## monoclinic V2S9 (C2/c)
HSE06 results
calculated smallest direct gap: 2.37 eV

## rhombohedral Cs2PbTa6Cl18 (R-3)
r2SCAN results
calculated smallest direct gap: 1.58 eV
calculated energy gap including spin-orbit interaction: 1.36 eV

## Mn9Fe4O24 (Cm)
HSE06 results
calculated smallest direct gap: 2.37 eV

## monoclinic CdAs2 (P2_1/c)
r²SCAN+rVV10 results
calculated smallest direct gap: 0.23 eV